Within r2SCAN meta-GGA, Y3ScSn2C (space group Immm) is found to have a mean Bader effective charge Q$_{B}$ of Y of 1.67 e, a mean Bader effective charge Q$_{B}$ of Sc of 1.57 e, a mean Bader effective charge Q$_{B}$ of Sn of -2.15 e and a mean Bader effective charge Q$_{B}$ of C of -2.29 e.
C$_{16}$H$_{12}$N$_{6}$O$_{6}$ (space group P2$_{1}$/c, No. 14) was studied in r2SCAN+rVV10, where its mean Bader effective charge Q$_{B}$ of C equals 0.66 e, its mean Bader effective charge Q$_{B}$ of H equals 0.39 e, its mean Bader effective charge Q$_{B}$ of O equals -1.22 e and its mean Bader effective charge Q$_{B}$ of N equals -1.32 e.
Within r2SCAN meta-GGA, Ta$_{6}$PdAu (space group Pm$\bar{3}$, No. 200) is found to have a mean Bader effective charge Q$_{B}$ of Ta of 0.56 e, a mean Bader effective charge Q$_{B}$ of Pd of -1.53 e and a mean Bader effective charge Q$_{B}$ of Au of -1.85 e.
Within r2SCAN meta-GGA, ZnGe(PO$_{4}$)$_{2}$ (space group C2/m, No. 12) is found to have a mean Bader effective charge Q$_{B}$ of Zn of 1.46 e, a mean Bader effective charge Q$_{B}$ of Ge of 2.67 e, a mean Bader effective charge Q$_{B}$ of P of 3.89 e and a mean Bader effective charge Q$_{B}$ of O of -1.49 e.
Within r2SCAN meta-GGA, Ba2Ga4SnGe3 (space group P-4m2) is found to have a mean Bader effective charge Q$_{B}$ of Ba of 1.27 e, a mean Bader effective charge Q$_{B}$ of Ga of -0.06 e, a mean Bader effective charge Q$_{B}$ of Sn of -0.34 e and a mean Bader effective charge Q$_{B}$ of Ge of -0.65 e.
Tl2PbHgO2 (space group P21/m) was studied in r2SCAN+rVV10, where its mean Bader effective charge Q$_{B}$ of Tl equals 0.60 e, its mean Bader effective charge Q$_{B}$ of Pb equals 1.24 e, its mean Bader effective charge Q$_{B}$ of Hg equals -0.06 e and its mean Bader effective charge Q$_{B}$ of O equals -1.18 e.
Sc$_{2}$ZrGa$_{2}$ (space group P4/mbm, No. 127) was studied in r2SCAN meta-GGA, where its mean Bader effective charge Q$_{B}$ of Sc equals 1.41 e, its mean Bader effective charge Q$_{B}$ of Zr equals 0.51 e and its mean Bader effective charge Q$_{B}$ of Ga equals -1.67 e.
Within r2SCAN meta-GGA, Sr$_{2}$PtZn$_{7}$ (space group P$\bar{4}$m2, No. 115) is found to have a mean Bader effective charge Q$_{B}$ of Sr of 1.39 e, a mean Bader effective charge Q$_{B}$ of Pt of -1.17 e and a mean Bader effective charge Q$_{B}$ of Zn of -0.23 e.
Y5Ru (space group C2/m) was studied in r2SCAN meta-GGA, where its mean Bader effective charge Q$_{B}$ of Y equals 0.59 e and its mean Bader effective charge Q$_{B}$ of Ru equals -2.93 e.
CaLaAgFeO6 (space group P1) was studied in r2SCAN+U, where its mean Bader effective charge Q$_{B}$ of Ag equals 1.16 e, its mean Bader effective charge Q$_{B}$ of Ca equals 1.62 e, its mean Bader effective charge Q$_{B}$ of La equals 2.18 e, its mean Bader effective charge Q$_{B}$ of Fe equals 1.95 e and its mean Bader effective charge Q$_{B}$ of O equals -1.15 e.
Cs$_{3}$P$_{6}$N$_{11}$ (space group P4$_{1}$32, No. 213) was studied in r2SCAN meta-GGA, where its mean Bader effective charge Q$_{B}$ of Cs equals 0.85 e, its mean Bader effective charge Q$_{B}$ of P equals 3.63 e and its mean Bader effective charge Q$_{B}$ of N equals -2.21 e.
C$_{26}$H$_{10}$F$_{2}$N$_{4}$S$_{2}$ (space group P$\bar{1}$, No. 2) was studied in r2SCAN+rVV10, where its mean Bader effective charge Q$_{B}$ of C equals 0.18 e, its mean Bader effective charge Q$_{B}$ of H equals 0.10 e, its mean Bader effective charge Q$_{B}$ of N equals -1.22 e, its mean Bader effective charge Q$_{B}$ of S equals 0.29 e and its mean Bader effective charge Q$_{B}$ of F equals -0.68 e.